Simulation summary

Interstitial P in 2H-MoSe2 (P63/mmc) was studied in hybrid DFT (HSE06) (remark: a lower state may be missing; a further charge may be stable; this method missed its lab check), where its highest stable charge equals 0.00 e and its lowest stable charge equals -1 e.
A substitutional Mo impurity at the Y site (MoY) in rhombohedral yttrium oxide fluoride was studied in hybrid DFT (HSE06), where its highest stable charge equals 3 e.
A substitutional Hf impurity at the Al site (HfAl) in zinc-blende aluminium arsenide was studied in r2SCAN with HSE06 band edges (remark: a further charge may be stable; this method missed its lab check), where its highest stable charge equals 1 e and its lowest stable charge equals 0.00 e.
Within DD-RSH-CAM, interstitial Ag in anatase TiO2 (I41/amd) (remark: a further charge may be stable; a lower state may be missing; this method missed its lab check) is found to have a highest stable charge of 3 e and a lowest stable charge of 0.00 e.
A Na interstitial (Na$_{i}$) in bixbyite indium sesquioxide was studied in hybrid DFT (HSE06) (remark: a lower state may be missing; this method missed its lab check), where its highest stable charge equals 1 e and its lowest stable charge equals 0.00 e.
A substitutional W impurity at the Ge site (WGe) in zinc-blende Ge$_{0.5}$Si$_{0.5}$ was studied in hybrid DFT (HSE06), where its highest stable charge equals 0.00 e and its lowest stable charge equals -1 e.
Within DD-RSH-CAM, interstitial As in HfO2 (Pca21) (remark: a lower state may be missing; this method missed its lab check) is found to have a highest stable charge of 5 e.
A substitutional In impurity at the Al site (InAl) in YAl$_{3}$N$_{4}$ (Cm) (alloy with ordered site occupancy, 2a crystallographic site with 4 adjacent nitrogen atoms, 1.96 Å away on average) was studied in r2SCAN with HSE06 band edges (remark: a charge may not be stable; a further charge may be stable; a lower state may be missing), where its highest stable charge equals 0.00 e and its lowest stable charge equals -2 e.
Within dielectric-dependent range-separated hybrid r2SCAN, a single Cu atom adsorbed on suspended single-layer black phosphorus is found to have a highest stable charge of 1 e and a lowest stable charge of -1 e.
A Si interstitial (Si$_{i}$) in ordered In$_{0.125}$Al$_{0.875}$N (Cm) (ordered alloy) was studied in r2SCAN with HSE06 band edges (remark: a lower state may be missing; the guest may have taken a host atom's site), where its highest stable charge equals 4 e.
Within r2SCAN with HSE06 band edges, a B interstitial (B$_{i}$) in zinc-blende ZnSe (remark: a lower state may be missing) is found to have a highest stable charge of 3 e and a lowest stable charge of -1 e.
Within DD-RSH-CAM, a substitutional C impurity at the Sn site (CSn) in tetragonal rutile tin(IV) oxide (remark: a further charge may be stable) is found to have a highest stable charge of 1 e and a lowest stable charge of 0.00 e.
A substitutional B impurity at the C site (BC) in silicon carbodiimide nitride (Si$_{2}$CN$_{4}$) (Aea2) was studied in DD-RSH-CAM (remark: a lower state may be missing; a further charge may be stable; this method missed its lab check), where its highest stable charge equals 1 e and its lowest stable charge equals -1 e.
A Cl interstitial (Cl$_{i}$) in wurtzite aluminium nitride (P6$_{3}$mc) was studied in DD-RSH-CAM (remark: a lower state may be missing; this method missed its lab check), where its highest stable charge equals 1 e and its lowest stable charge equals -1 e.
A substitutional H impurity at the N site (HN) in Al$_{7}$BN$_{8}$ (Cm) (ordered alloy, Wyckoff position 2a, neighbors: 1 B + 3 Al, mean distance 1.83 Å) was studied in DD-RSH-CAM, where its highest stable charge equals 2 e.
Interstitial As in zinc-blende InSb (F-43m) was studied in r2SCAN+rVV10 with HSE06 band edges (remark: a lower state may be missing; this method missed its lab check), where its highest stable charge equals 1 e and its lowest stable charge equals 0.00 e.